formula; space group; system; method; remark; result
α-quartz SiO₂(0001) with a geminal silanol density of 9.7 nm⁻²; -; etch step (*O)2SiCl2 + HCl(g) + H2O(g) → (*O)SiCl3 + *OH + H2O(g) (HCl breaking the Si-O back bond, with H2O as the proton's relay), simulation box with 1.44 nm² in-plane area; r2SCAN+rVV10; not checked against measurements; "reaction energy from separated reactants to separated products 0.15 eV; reaction energy from separated reactants to adsorbed products -0.12 eV; E_des of the gaseous product 0.27 eV"
a-GaZnO (Ga:Zn = 2:1); -; "O atom (bonded to 2 Ga and 2 Zn; 2.91 Å from the defect) (the lower in coupling of 2 such) at an O vacancy holding one H (charge +1; as H on metal; the missing O was bonded to 3 Ga; nearest metals Ga at 1.6 Å, Ga at 2.7 Å, Ga at 3.2 Å, Ga at 3.4 Å and Zn at 3.4 Å)"; LAK on r2SCAN geometries; "such values missed their lab check; a learned potential made the glass"; ¹⁷O quadrupolar coupling constant C_Q -3.74 MHz
single titanium adatom on copper (110) subjected to 3% in-plane biaxial compression; -; -; transition-state theory on PBEsol with r2SCAN+rVV10's prefactor; "not checked against measurements; the adatom is metastable, as it's lower once it enters or rearranges the surface; the prefactor is assumed, and may be tenfold off; only a scale, as the barrier is under 3 kT"; "adatom-surface atom exchange rate per path at 100 °C 2.2e+11 s⁻¹; adatom-surface atom exchange rate per path at 250 °C 4.6e+11 s⁻¹; adatom-surface atom exchange rate per path at 400 °C 6.8e+11 s⁻¹"
amorphous In-Ga-Zn-O (In:Ga:Zn = 2:1:1); -; "H atom (neighbours In at 1.77 Å (which has 5 O); nearest O at 2.47 and 2.50 Å) at an O vacancy with one H 2.6 Å away (charge -1; as H on metal; the missing O was bonded to 3 In; the metals nearest to the vacant site are In at 1.7 Å, In at 1.8 Å, In at 2.3 Å, In at 3.1 Å and Ga at 3.4 Å)"; HSE06 on r2SCAN geometries; "such values missed their lab check, which had only other elements; a learned potential made the glass; it may ionize in a larger cell; metals trap two of the electrons, and in HSE06 such forms are almost never as stable as charge +1"; "C_Q(²H) 0.052 MHz; quadrupolar asymmetry parameter η_Q 0.16"
clean (1̄11) face of ZrO₂ in the monoclinic phase; -; "surface Zr atom (bonded to 6 O, and to Cl of the adsorbate; 1.3 Å below the adsorbate-free surface's top heavy atom; one of 2 alike) beside intact adsorbed MoOCl4, θ = 0.75 nm⁻²"; PBEsol ΔSCF on r2SCAN+rVV10 geometries; "its lab check passed, but had no case like this; partly dissociated, with a bond stretched by over 18%; less sure for a transition metal in a compound"; ΔE_B(Zr 3d5/2) relative to the substrate line -0.01 eV
orthorhombic Si₂Ti; Fddd; Crᵢ migration, lattice constants ordered as a < b < c; r²SCAN; -; "Bader charge of Cr in the lowest-energy configuration -0.34 e; μ(Cr) in the lowest-energy state 0 μB; ΔV_rel (ground state) 16.6 Å3; shortest Cr–Si interatomic distance in the most stable configuration 2.10 Å; shortest Cr–Ti interatomic distance in the most stable configuration 2.46 Å"
bare hexagonal La2O3(0001); -; C atom (bonded to O and 2 C) of intact adsorbed acetylacetone (enol), coverage 0.83 per nm²; r2SCAN on r2SCAN+rVV10 geometries; at best metastable, as a reacted form is lower; Bader atomic charge q(C) in the electronic ground state 0.60 e
HfO2; Pca21; Y on Hf's site next to a vacancy of O, charge +2, spin 1/2, on the O site with 3 Hf at a mean 2.10 Å, about C1 symmetry, nucleus: Hf with 7 O at 2.05 to 2.21 Å, 2.13 Å from the atom with the most spin; DD-PBE0 on HSE06 geometries; the electron may be partly the host's own; site spin magnetisation (Voronoi-cell integration) -0.019 electrons
bare (010) face of beta-phase Ga₂O₃; -; ligand transfer O* + TiF4 → O-TiF3* + F*, which hands F to a top Ga atom (originally bonded to 3 O), periodic surface cell, 1.37 nm² in area; RPBE//r2SCAN+rVV10; "not checked against measurements; the surface is metastable, as it has a lower form"; "pre-reaction adsorption energy, negative for a bound state -1.31 eV; reaction energy referenced to the separated reactants -1.49 eV"
a-InGaO (In:Ga = 1:5); -; "O atom (bonded to 1 In and 2 Ga; 3.64 Å from the defect) (the higher in coupling of 2 such) at interstitial H (charge -1; as a hydroxyl; nearest metals Ga at 2.2 Å, In at 2.6 Å, Ga at 2.8 Å, Ga at 2.8 Å and Ga at 3.1 Å)"; HSE06 on r2SCAN geometries; "such values missed their lab check; a learned potential made the glass; metals trap two of the electrons, and in HSE06 such forms are almost never as stable as charge +1; includes a lasting rearrangement of the glass"; ¹⁷O quadrupolar coupling constant C_Q 6.69 MHz
H/Si(001)-(2×1) with ε∥ = +3.0%; -; neutral N atom on Si's site, slab model with a 2.51 nm² lateral cell; r2SCAN+rVV10; -; "mean host–N bond length for substitutional N in the ninth atomic layer 1.86 Å; ⟨d(N–host)⟩, top layer, site's H removed 1.84 Å"
O_i beneath the ferromagnetic Co(0001) surface; -; 4.2 O/nm² adlayer (2 per cell), weakest-bound atom placed in its most stable position 2.15 to 4.3 Å beneath the surface, all others adsorbed; rev-vdW-DF2; -; "Δr_max of the host atoms (due to all O in the cell) 0.22 Å; host-lattice strain energy per cell due to all O atoms 1.03 eV"
hexagonal Si₂Ta; P6₂22; free-standing 1.07 nm diameter [2-1-10] nanowire, wire stoichiometry Ta₁₀Si₂₀, 30 atoms in the 1D unit cell, temperature 300 K, axial current flow; RPBE on rescaled r2SCAN geometries; "not checked against measurements; partly reconstructed from the ideal cut; functionals differ widely on its moments"; "G_ball 2.70 G₀; Sharvin conductance per unit area 0.226 ×10¹⁵ S/m²; ballistic conductance per area normalized to the bulk value 0.612; σ/σ_bulk (same constant τ) 0.264; majority-spin ballistic conductance fraction G_maj/(G_maj + G_min) 53 %"
the third transition state in the aqueous cleavage of the Si-Ge bond of Si(OH)3-Ge(GeH3)3 (a cluster model of SiGe) by water; -; "3 further explicit waters, in pure water, associative path; at this point: H transfer"; B3LYP-D4/C-PCM; -; "Si-Ge bond distance (bond to the leaving group) 4.091 Å; abs(ν_imag) 63 1/cm"
rock-salt MgO with 2 Y for Mg and 1 Mg vacancy in 16 formula units; -; lowest arrangement found, stress-free, space group C2; r2SCAN+rVV10; not checked against measurements; "mean bond distance around Mg 2.114 Å; minimum Mg bond distance d_min 1.992 Å; effective coordination number (ECoN) of Mg 5.8; greatest distance of any Mg atom from its ideal site 0.19 Å; mean bond distance around Y 2.221 Å; minimum Y bond distance d_min 2.143 Å"
amorphous In-Ga oxide (In:Ga = 1:2); -; O atom (neighbours Ga at 1.82 Å (which has 5 O), In at 2.10 Å (5 O), In at 2.21 Å (5 O)), defect-free, quenched sample 8, 1 eV broadening, energy scale calibrated to ZnO's measured peak; r2SCAN with a full core hole; "such values missed their lab check; a learned potential made the glass"; "O K-edge onset energy (σ = 0.25 Mb) 532.08 eV; absorption-weighted mean photon energy ⟨E⟩ at the O K edge from 528 to 548 eV 538.19 eV; O K-edge NEXAFS peak position (1st of 4) 533.6 eV; energy position of oxygen K-edge XANES peak 2 of 4 535.9 eV; energy of the 3rd of 4 absorption maxima at the oxygen K edge 538.4 eV; O K-edge XANES peak energy (peak 4 of 4) 545.9 eV"
gas-phase ligand-exchange reaction SiF₄ + AlI₃ → SiF₃I + AlFI₂; -; -; transition-state theory with Eckart tunneling on PBE0-D3(BJ)//ωB97X-D3(BJ); not checked against measurements; "log₁₀ of the rate coefficient in cm³ molecule⁻¹ s⁻¹ at 100 °C in the high-pressure limit -20.4; log₁₀ of the rate coefficient in cm³ molecule⁻¹ s⁻¹ at 200 °C in the high-pressure limit -19.1; log₁₀ of the rate coefficient in cm³ molecule⁻¹ s⁻¹ at 300 °C in the high-pressure limit -18.3; log₁₀ of the rate coefficient in cm³ molecule⁻¹ s⁻¹ at 400 °C in the high-pressure limit -17.7"
diamond(001) (2×1), H-covered apart from the site; -; reaction H(g) + SiH3* → SiH2* + H2(g) (abstraction by a radical) at a surface C atom, H on an adjacent C, 1.01 nm² surface cell; RPBE//r2SCAN+rVV10; not checked against measurements; "adsorption energy prior to reaction, negative for binding 0.06 eV; reaction energy from separated reactants to separated products -0.77 eV; reaction energy from separated reactants to adsorbed products, before desorption -0.75 eV; energy required to desorb the gaseous product -0.02 eV"
amorphous In-Ga-Zn oxide (In:Ga:Zn = 2:3:1); -; "In atom (bonded to 6 O; to 5 O without the defect; 3.65 Å from the defect) at an O vacancy holding two H (charge 0; as two H on metals; the missing O was bonded to 1 In and 2 Ga; nearest metals Ga at 1.8 Å, In at 2.2 Å, Ga at 2.4 Å, Ga at 3.4 Å and Ga at 3.8 Å)"; r²SCAN; "such values missed their lab check, which had only other elements; a learned potential made the glass"; "quadrupole coupling constant C_Q of ¹¹⁵In -323 MHz; quadrupolar asymmetry parameter η_Q 0.36"
C at the coincidence interface of Cu(111) with C-terminated 3C-SiC(-1-1-1); -; lowest-energy interstitial site, 1 solute per 0.72 nm², 13:9 surface-cell coincidence, twist 13.9°, SiC strain -1.4% and -1.4%; r²SCAN; "not checked against measurements; an idealized interface, with no sites tried inside the SiC"; ΔE_seg from a bulk Cu interstitial site (negative = attractive) -0.31 eV
amorphous In-Ga-Zn-O (In:Ga:Zn = 2:1:3); -; "O atom (bonded to 1 In and 3 Zn; 3.04 Å from the defect) at interstitial H (charge +1; as a hydroxyl; nearest metals In at 2.7 Å, In at 2.8 Å, Zn at 2.8 Å, Zn at 2.8 Å and Ga at 3.1 Å)"; r²SCAN; "not checked against measurements; a learned potential made the glass; includes a lasting rearrangement of the glass; without the cell's charged background, about 0.2 eV higher per unit of positive charge; with the core hole its sign may differ"; "O 1s binding energy shift in the initial-state approximation, relative to the O mean in the pristine film 0.21 eV; initial-state chemical shift of the O 1s XPS binding energy from the same atom's defect-free value 0.06 eV"
bixbyite In2O3; Ia-3; N on O's site next to N on O's site, charge +2, C2 symmetry; RPBE at r2SCAN's lattice; -; N-N bond distance at the defect site 1.298 Å
bare Re(0001); -; ordered monolayer of the amine C6H7N (R-NH2 → RNH2*, R = phenyl); rev-vdW-DF2; "this kind of calculation missed its lab check; at one density or more, not every molecule is bonded to the surface; at one density or more, a ring has leant over, and binds through its carbons"; packing density with the lowest energy per molecule among 3.81, 4.36 and 5.08 3.81 molecules/nm²
an extra Sb atom in amorphous sp²-bonded BN; -; mean over cells' lowest sites; DD-PBE0 on r2SCAN geometries; "not checked against measurements; the glass is a bond-switching model; the guest binds to a flaw of the glass in some cells; an electronic state is unsure"; E(0/−) - E_VBM 2.72 eV